Task: estimate the RPBE result for an ordered alloy with Si on 1 of 16 Mo sites in molybdenum (Mo) in Im-3m (neutral Mo15Si supercell, space group Pm-3m, uniaxial tension along [100], transverse stresses relaxed) (remark: not checked against measurements; earlier instabilities weren't tested).
Answer: theoretical tensile strength, taken at the first true-stress peak 22.8 GPa, critical engineering strain εc at peak tensile stress 12.5 % and solute-induced relative change in the host's ideal strength in tension -16.9 %

Task: estimate the transition-state theory on HSE06-D3(BJ)//r2SCAN+rVV10 result for the reaction C(CH3)3* → H* + CH2C(CH3)2(g) (β-hydride elimination; the group's β H atom goes to a surface Ga atom that is two bonds from its site) at the two atoms of one dimer (Ga-C(CH3)3 and bare As) on otherwise clean GaAs(001) with the c(4×4)α reconstruction (middle dimer of the dimer group, 1.28 nm² slab cell) (remark: not checked against measurements; its electronic state is in doubt).
Answer: base-10 logarithm of the barrier-crossing rate constant in s⁻¹ at 400 °C 0.0, base-10 logarithm of the barrier-crossing rate constant in s⁻¹ at 550 °C 2.4 and base-10 logarithm of the barrier-crossing rate constant in s⁻¹ at 700 °C 4.1

Task: estimate the r2SCAN meta-GGA result for a free-standing 0.62 nm thick (110) film of cobalt monosilicide (CoSi) in P2_13 (12 atomic planes, Si termination top and bottom (cut 0.58 Å above the next Co/Si plane), top face with an ordered N layer of 3.7 nm⁻², 300 K, I ∥ [1-10]) (remark: not checked against measurements; magnetic here, unlike the bulk, perhaps spuriously; functionals differ widely on its moments; the adsorbed layer is unstable against desorbing as molecules).
Answer: ballistic conductance per unit width at E − EF = -0.2 eV 2.00 G₀/nm, ballistic conductance per unit width at E − EF = -0.1 eV 1.77 G₀/nm, ballistic conductance per unit width at E − EF = +0.1 eV 1.05 G₀/nm and ballistic conductance per unit width at E − EF = +0.2 eV 1.60 G₀/nm

Q: What does r2SCAN+rVV10 give for hafnium disulfide (HfS2) in P-3m1 (1T, (0001)[2-1-10] shear, other stresses relaxed) (remark: the indices depend on the axes' setting, which may be turned 180° about c from the usual one)?
A: The relative change in shear-plane spacing at 9.5% shear strain is 1.4 %, the relative change in shear-plane spacing at 10.5% shear strain is 1.7 % and the relative change in shear-plane spacing at 14% shear strain is 2.3 %.

Q: What does r2SCAN meta-GGA give for a Ga atom (bonded to 4 O at 1.77 to 1.93 Å) in amorphous Ga-Zn-O with Ga:Zn = 5:1 (quenched, defect-free, sample ID 3) (remark: such values missed their lab check; a learned potential made the glass)?
A: The gallium-71 quadrupolar coupling C_Q is -32.8 MHz and the electric field gradient asymmetry parameter is 0.59.

Q: What does PBEsol (partly with r2SCAN force constants) + T-matrix and Boltzmann transport give for calcium on the carbon site in 4H-silicon carbide (4H, Ca substituting for C(h) in an off-center geometry, charge +3, 1 unpaired electron, [Ca_C] = 1e20 cm⁻³, free-carrier scattering not included) (remark: the same calculation in r2SCAN missed its lab check on dopants that give free carriers; leaves out scattering by the defect's spin or reorientation; rough, as its electronic state depends on the k-points)?
A: The avg. phonon-defect scattering rate (ΔM only, f = 2 THz) is 0.087 ns⁻¹, the avg. phonon-defect scattering rate (ΔM only, f = 3 THz) is 0.49 ns⁻¹, the avg. phonon-defect scattering rate (ΔM only, f = 4 THz) is 1.9 ns⁻¹, the avg. phonon-defect scattering rate (ΔM only, f = 6 THz) is 18 ns⁻¹, the avg. phonon-defect scattering rate (ΔM only, f = 8 THz) is 65 ns⁻¹ and the avg. phonon-defect scattering rate (ΔM only, f = 12 THz) is 28 ns⁻¹.

Q: What does rev-vdW-DF2 give for the band of the Mo-O stretch of O bonded to Mo (one mode per cell) at the reacting site before the step O-MoOCl3* + H → O-MoOCl2* + HCl (earlier: MoOCl4 binds at O-H and loses Cl as HCl) on α-cristobalite SiO2(101) with 4.9 single silanols per nm² (1.6 nm² cell)?
A: The mean bond length ⟨r⟩ of the stretching bonds is 1.666 Å.

Task: estimate the DD-RSH-CAM result for vanadium on the yttrium site in YAG garnet (remark: this method missed its lab check).
Answer: highest stable charge q 2 e

Q: What does HSE06 on r2SCAN+rVV10 geometries give for Ca-Si co-doped wurtzite Al0.67Sc0.33N with 8.33% Ca and 8.33% Si on the cation sites (σ = 0, Al24Sc16Si4Ca4N48 SQS (one configuration), homogeneous P reversal, wurtzite → h-BN-like → inverted wurtzite) (remark: not checked against measurements)?
A: The ferroelectric switching barrier is 118.3 meV per formula unit.

Q: What does HSE06 on r2SCAN geometries give for an In atom (bonded to 6 O at 2.16 to 2.33 Å) in amorphous In-Zn-O with In:Zn = 2:1 (quenched, defect-free, sample ID 8) (remark: such values missed their lab check, which had only other elements; a learned potential made the glass)?
A: The QCC C_Q for In-115 is 202 MHz.

Q: What does DD-RSH-CAM give for cadmium on the titanium site in rhombohedral barium titanate?
A: The charge-state transition level (2-/0) referenced to the VBM is 1.52 eV and the charge-state transition level (2-/0) under the CBM is 3.67 eV.

Task: estimate the r2SCAN+rVV10 on rev-vdW-DF2 geometries result for an ordered monolayer of the amine C8H19N (R-NH2 → RNH2*, R = octyl) on pristine RuO2(110) (packing density 3.4 molecules/nm², 2 per supercell) (remark: not checked against measurements; r2SCAN+rVV10's magnetism here may be an artefact).
Answer: WF of the uncoated surface 5.61 eV

Q: What does PW6B95-D3(BJ)//ωB97X-D3(BJ) give for the reactant complex of the gas-phase insertion MoHCp(CO)3 + SiF2 → Mo(SiHF2)Cp(CO)3 (singlet) (remark: not checked against measurements)?
A: The relative enthalpy at 298 K (vs. separated reactants) is -31.7 kJ/mol.

Q: What does HSE06 on r2SCAN geometries give for an O atom (bonded to 2 Ga and 1 Zn; 2.91 Å from the defect) at interstitial H (charge -1; as a hydroxyl; nearest metals Zn at 2.4 Å, Zn at 2.5 Å, Zn at 2.5 Å, Ga at 2.5 Å and Zn at 2.9 Å) in amorphous mixed oxide of indium, gallium and zinc in the atomic proportions 1:1:2 (remark: such values missed their lab check; a learned potential made the glass; it may ionize in a larger cell; metals trap two of the electrons, and in HSE06 such forms are almost never as stable as charge +1)?
A: The ¹⁷O QCC (C_Q) is 5.66 MHz.

Task: estimate the rev-vdW-DF2//r2SCAN+rVV10 result for the reaction AsH2C(CH3)3(g) → AsHC(CH3)3* + H* (dissociative adsorption) at two top atoms that face each other across a trough (bare Si and bare Si) on otherwise H-terminated Si(110) (surface cell area 1.25 nm²) (remark: not checked against measurements).
Answer: E_rxn (product vs. separated reactants) -2.63 eV

Q: What does HSE06 hybrid DFT give for Hf on Al's site next to a vacancy of O in rhombohedral LaAlO3 in R-3c (in its lowest form at each charge) (remark: rough, as the host's stress is far from linear; the supercell may bias an open shell's anisotropy; not checked against measurements)?
A: The formation enthalpy change ΔHf of the defect (q = -1, EF = E_VBM) at -1.5% hydrostatic volumetric strain is 254 meV, the formation enthalpy change ΔHf of the defect (q = -1, EF = E_VBM) at +1.5% hydrostatic volumetric strain is -251 meV and the strain-induced shift in formation energy under +2% in-plane biaxial strain on (001), q = -1, EF = E_VBM is -643 meV.

Q: What does RPBE//rev-vdW-DF2 give for the reaction AlH3(N(CH3)3)* → AlH2(N(CH3)3)* + H* on Al-terminated Al3Ta(110) precovered with 3.6 N(CH3)2 per nm² (1.4 nm² cell) (remark: the layer rearranges into a higher form than its reference, and a lower one may exist; any barrier to entering the layer is left out; only an estimate, as no saddle converged)?
A: The TS energy vs. gas-phase reactant is 0.89 eV.

Task: estimate the r2SCAN meta-GGA result for a Ga atom (bonded to 4 O; 2.88 Å from the defect) at interstitial H (charge -1; as a hydroxyl; nearest metals Ga at 2.2 Å, Zn at 2.4 Å, Zn at 2.5 Å, Ga at 2.5 Å and Zn at 2.6 Å) in amorphous mixed oxide of indium, gallium and zinc in the atomic proportions 1:2:1 (remark: such values missed their lab check; a learned potential made the glass; metals trap two of the electrons, and in HSE06 such forms are almost never as stable as charge +1; includes a lasting rearrangement of the glass).
Answer: gallium-71 quadrupolar coupling C_Q 20.6 MHz and electric field gradient asymmetry parameter 0.53

Task: estimate the r2SCAN meta-GGA result for S migration by the interstitial mechanism in Ni3Si in Pm-3m (remark: not checked against measurements; the small cell strains the interstitial, raising its energy; the small cell strains the saddle, raising its energy; one hop wasn't confirmed by a DFT saddle, so a barrier may be higher).
Answer: migration energy for three-dimensional diffusion excluding zero-point energy 0.49 eV and ZPE-corrected migration barrier for 3D diffusion 0.48 eV

Q: What does DD-r2SCAN give for aluminum on the gallium site next to a vacancy on the oxygen sublattice in beta-gallium oxide (Ga site: 6-fold O coordination, mean distance 2.00 Å, O site: 3-fold Ga coordination, mean distance 1.87 Å, net moment 1 μB (q = +1) and 0 μB (q = 0), metastable geometry for q = +1) (remark: one charge is never the lowest (negative U); the pair isn't bound at some charges; such barriers missed their lab check, and real ones can be far lower)?
A: The electron capture barrier from Marcus theory (initial charge state +1) is 0.28 eV.

Task: estimate the r2SCAN on HSE06 geometries result for carbon on the oxygen site next to nitrogen on the oxygen site in ordered Hf0.5Zr0.5O2 in Pc (polar orthorhombic phase, Hf and Zr in alternate (001) planes, charge 0, spin 1/2, on the O site with 2 Hf and 2 Zr at a mean 2.19 Å and the O site with 2 Hf and 2 Zr at a mean 2.19 Å, about C1 symmetry, nucleus: Zr with 6 O at 2.01 to 2.77 Å, 1 N at 2.17 Å and 1 C at 2.20 Å, 2.2 Å from the atom with the most spin) (remark: the isotropic part is numerically unsure by about 3 MHz; the isotropic part lacks core polarization; in a test radical the isotropic part was over 25% off the all-electron value).
Answer: ⁹¹Zr isotropic hyperfine coupling constant 9.82 MHz

Q: What does r2SCAN on r2SCAN+rVV10 geometries give for a Si atom (in H8NSi3; bonded to 2 H and N, and to 4 Cu of the surface) of reacted trisilylamine (split into H8NSi3 (on Cu) and H (on Cu)) on bare Cu(100) surface (at a coverage of 0.99/nm²) (remark: other products may be lower)?
A: The atoms-in-molecules (AIM) charge on Si in the ground state is 1.80 e, the atoms-in-molecules (AIM) charge on Si with the core vacancy present and its charge counted is 1.01 e and the gain in QTAIM electron population of the adsorbate due to the core hole (exaggerates the charge transfer) is 1.04.

Q: What does r2SCAN+rVV10 give for layered hexagonal ZnO with its layers held flat and Se on 4.17% of the anion sites (relaxed lattice, Zn48O46Se2 simulation cell)?
A: The volume per cation site is 23.23 Å³ and the ratio of the c to the a lattice parameter is 1.330.

Q: What does LAK on r2SCAN geometries give for an H atom (of a hydroxyl; nearest O at 0.986 and 1.74 Å; its O has Zn at 1.99 Å (which has 4 O), Zn at 2.03 Å (4 O), Zn at 2.12 Å (6 O)) at interstitial H (charge +1; as a hydroxyl; nearest metals Zn at 2.3 Å, Zn at 2.4 Å, In at 2.5 Å, Zn at 2.5 Å and Zn at 2.6 Å) in amorphous In-Zn oxide (In:Zn = 1:2) (remark: such values missed their lab check, which had only other elements; a learned potential made the glass)?
A: The ²H C_Q is 0.221 MHz and the electric field gradient asymmetry parameter is 0.05.

Q: What does DFT (PBEsol) give for layered hexagonal (held flat) Al0.75Sc0.25N with compensating vacancies on 2.08% of the cation sites and compensating vacancies on 2.08% of the N sites (stress-free, one quasi-random Al35Sc12N47 cell)?
A: The cell length a is 3.400 Å and the c-axis lattice parameter is 4.255 Å.

Task: estimate the PBE0-D3(BJ)//ωB97X-D3(BJ) result for MoO2Cl2·THF(g) → MoOCl2·THF(g) + O(g) (thf: tetrahydrofuran) (remark: not checked against measurements; a ground state's spin is unsure).
Answer: D_0 5.38 eV

Q: What does HSE06 on r2SCAN geometries give for a Zn atom (bonded to 4 O at 1.86 to 2.06 Å) in amorphous mixed oxide of indium, gallium and zinc in the atomic proportions 4:1:1 (quenched, defect-free, sample ID 7) (remark: such values missed their lab check; a learned potential made the glass)?
A: The C_Q(⁶⁷Zn) is -24.0 MHz.

Q: What does DD-PBE0 on HSE06 geometries give for hafnium on the zirconium site next to tantalum on the zirconium site in monoclinic zirconia in P2_1/c (charge 0, spin 1/2, about C1 symmetry, nucleus: O with 1 Ta at 2.15 Å and 3 Zr at 2.18 to 2.29 Å, 2.15 Å from the atom with the most spin)?
A: The ¹⁷O hyperfine coupling (Axx + Ayy + Azz)/3 is 1.54 MHz, the anisotropic ¹⁷O hyperfine coupling constant b (A∥ = a + 2b) is -4.15 MHz, the ¹⁷O CQ is -1.17 MHz and the integrated spin magnetization in the atom's Voronoi volume is 0.043 electrons.

Task: estimate the r2SCAN+rVV10 result for h-BN-like GaN with 16.7% In substitution on the cation sublattice, layers constrained to be planar (εxx = εyy = -3% referred to the wurtzite phase's (0001) plane, one SQS realization, Ga40In8N48).
Answer: average Bader charge of Ga 1.63 e, average Bader charge of In 1.60 e and average Bader charge of N -1.63 e

Q: What does r2SCAN with half a core hole give for an O atom (neighbours Ga at 1.90 Å (which has 4 O), Zn at 1.98 Å (4 O), Zn at 1.99 Å (4 O), Zn at 2.03 Å (4 O)) in amorphous Ga-Zn-O with Ga:Zn = 1:1 (pristine structure from quench run 7, 1 eV line broadening, absolute energy scale set by the measured peak of ZnO) (remark: such values missed their lab check; a learned potential made the glass)?
A: The X-ray absorption onset E_onset at the O K edge (0.25 Mb criterion) is 532.73 eV, the centroid energy of the O K-edge absorption spectrum between 528 and 548 eV is 538.96 eV, the O K-edge XAS peak position (1st of 2 peaks) is 535.8 eV and the E_peak (O K-edge XAS, 2nd of 2 peaks) is 538.7 eV.

Task: estimate the ωB97M-V//ωB97X-D3(BJ) result for the gas-phase ligand-exchange reaction Hf(CH3O)4 + AlCl3 → Hf(CH3O)3Cl + Al(CH3O)Cl2 (remark: not checked against measurements).
Answer: reaction enthalpy ΔHr (298 K) -22.4 kJ/mol, ΔrG(100 °C, 1 bar) -28.6 kJ/mol, ΔrG(200 °C, 1 bar) -30.7 kJ/mol, ΔrG(300 °C, 1 bar) -33.0 kJ/mol and ΔrG(400 °C, 1 bar) -35.3 kJ/mol

Task: estimate the HSE06 on r2SCAN geometries result for an O atom (bonded to 3 In and 1 Ga; 3.62 Å from the defect) at an O vacancy with one H 2.1 Å away (charge -1; as H on metal; the missing O was bonded to 2 In and 1 Ga; the metals nearest to the vacant site are Ga at 1.5 Å, In at 1.7 Å, In at 2.3 Å, Ga at 3.8 Å and In at 3.9 Å) in amorphous mixed oxide of indium, gallium and zinc in the atomic proportions 2:1:1 (remark: such values missed their lab check; a learned potential made the glass; metals trap two of the electrons, and in HSE06 such forms are almost never as stable as charge +1).
Answer: ¹⁷O QCC (C_Q) 3.09 MHz